{"compound": "Mg2CdSe3", "space_group": "Cc", "system": "holes", "method": "r²SCAN with spin–orbit coupling", "Seebeck coefficient α for a doping density of 1e+18/cm³ at 300 K [uV/K]": 578, "Seebeck coefficient α for a doping density of 1e+19/cm³ at 300 K [uV/K]": 381, "Seebeck coefficient α for a doping density of 1e+20/cm³ at 300 K [uV/K]": 196, "Seebeck coefficient α for a doping density of 1e+21/cm³ at 300 K [uV/K]": 67}
{"compound": "ZnCdMg2S4", "space_group": "I-42m", "system": "absolute temperature 300 K", "method": "r2SCAN", "percentage ratio of third-order to harmonic forces under classical thermal sampling": 21, "percent of heat-carrying phonon scattering due to four-phonon processes": 10, "wave-like tunneling share of κL in percent": 1}
{"compound": "3R-MoSeS", "space_group": "R3m", "method": "HSE06 with spin–orbit coupling", "conductivity-to-relaxation-time ratio (undoped, a direction, 900 K) [×10¹⁸ per Ω m s]": 0.0032, "intrinsic electrical conductivity in the c direction divided by the relaxation time at 900 K [×10¹⁸ per Ω m s]": 0.0022}
{"compound": "rhombohedral perovskite AlBiO3", "method": "r2SCAN", "clamped-ion dielectric permittivity ε(∞)": 5.43, "ionic part of the relative permittivity": 42.2, "n": 2.33, "Δn": 0.062, "sub-gap reflectivity R": 0.160, "optical polarizability [Å³ per formula unit]": 7.92}
{"compound": "FeCo5S8", "space_group": "F-43m", "method": "r²SCAN+U and HSE06", "remark": "signs depend on the cell's orientation", "piezoelectric charge coefficient d14 [pC/N]": 3.6}
{"compound": "CaZrO3 (calcium zirconate)", "space_group": "R-3", "system": "absolute temperature 600 K", "method": "r2SCAN", "a-axis phonon thermal conductivity κph [W m-1 K-1]": 5.5, "lattice thermal conductivity along the b axis [W m-1 K-1]": 5.5, "c-axis lattice thermal conductivity [W m-1 K-1]": 4.1}
{"compound": "Ge2B2O5", "space_group": "P1", "method": "r2SCAN", "remark": "signs depend on the cell's orientation", "e31 component of the piezoelectric stress tensor [C/m²]": -0.11, "e32 component of the piezoelectric stress tensor [C/m²]": -0.34, "e33 component of the piezoelectric stress tensor [C/m²]": 0.11, "e34 component of the piezoelectric stress tensor [C/m²]": 0.12, "e35 component of the piezoelectric stress tensor [C/m²]": -0.35, "e36 component of the piezoelectric stress tensor [C/m²]": -0.21}
{"compound": "Fe-langasite Fe3Sr3SbSi2O14", "method": "r²SCAN+U", "root-mean-square displacement of strontium along the c axis at 298 K [Å]": 0.090, "Sr RMS displacement ⊥ c at 298 K [Å]": 0.097, "root-mean-square displacement of iron along the c axis at 298 K [Å]": 0.080, "Fe RMS displacement ⊥ c at 298 K [Å]": 0.088, "root-mean-square displacement of antimony along the c axis at 298 K [Å]": 0.066, "Sb RMS displacement ⊥ c at 298 K [Å]": 0.082}
{"compound": "mitrofanovite Pt3Te4", "space_group": "R-3m", "method": "PBEsol with spin–orbit coupling", "Drude plasma energy [eV]": 4.3, "⟨v_F²⟩^(1/2) [×10⁶ m/s]": 0.72, "ω_log [meV]": 11, "Allen–Dynes root-mean-square phonon frequency ω2 [meV]": 13, "electron-phonon coupling constant λ times mean square phonon energy [meV²]": 52, "phonon energy at which the cumulative electron-phonon coupling λ(ω) reaches half its total [meV]": 11}
{"compound": "K2TaCl6 (potassium hexachlorotantalate(IV))", "space_group": "Fm-3m", "measured": "K2TaCl6 (phase not stated): refractive index 1.789", "method": "HSE06", "clamped-ion dielectric permittivity ε(∞)": 3.10, "n": 1.76, "Δn": 0.000, "sub-gap reflectivity R": 0.076, "optical polarizability [Å³ per formula unit]": 23.1}
{"compound": "Pd(NO3)2", "space_group": "P21/c", "method": "r²SCAN+rVV10", "1D u_rms(Pd) at 0 K [Å]": 0.039, "1D u_rms(N) at 0 K [Å]": 0.054, "1D u_rms(O) at 0 K [Å]": 0.065}
{"compound": "YCd4O10B3", "space_group": "Cm", "method": "r2SCAN", "remark": "without LO-TO splitting", "maximum zone-center phonon frequency (no LO-TO splitting) [1/cm]": 1339}
{"compound": "SmCuS2", "space_group": "P21/c", "method": "r2SCAN", "remark": "without LO-TO splitting", "maximum zone-center phonon frequency (no LO-TO splitting) [1/cm]": 314}
{"compound": "Bi2PtFeZr2", "space_group": "I-42d", "method": "r2SCAN", "average phonon frequency of the Zr atoms [1/cm]": 169, "average phonon frequency of the Fe atoms [1/cm]": 213, "average phonon frequency of the Pt atoms [1/cm]": 116, "average phonon frequency of the Bi atoms [1/cm]": 111}
{"compound": "Sn2RuNiTa2", "space_group": "I-42d", "system": "hole carriers", "method": "r²SCAN with spin–orbit coupling", "remark": "The undoped crystal's own electrons and holes change the coefficient by 10 μV/K or more up to 10¹⁹ per cm³ at 600 K and up to 10²⁰ at 900 K, and the second set's often at heavier doping and lower temperature too. Those values, of which some even have their sign reversed, hang on the gap, and on giving electrons and holes the same relaxation time. HSE06 gives these bands a gap of 0.64 eV", "Seebeck coefficient α for a doping density of 1e+18/cm³ at 300 K [uV/K]": 426, "Seebeck coefficient α for a doping density of 1e+19/cm³ at 300 K [uV/K]": 235, "Seebeck coefficient α for a doping density of 1e+20/cm³ at 300 K [uV/K]": 89, "Seebeck coefficient α for a doping density of 1e+21/cm³ at 300 K [uV/K]": 84}
{"compound": "TiCaTeO6", "space_group": "P312", "system": "hole carriers", "method": "HSE06 with spin–orbit coupling", "remark": "The holes are so heavy that they may hop rather than move in bands, which the calculation assumes", "(PF/τ)_max (300 K) [×10¹⁰ W/(m K² s)]": 16, "(PF/τ)_max (600 K) [×10¹⁰ W/(m K² s)]": 19, "(PF/τ)_max (900 K) [×10¹⁰ W/(m K² s)]": 20}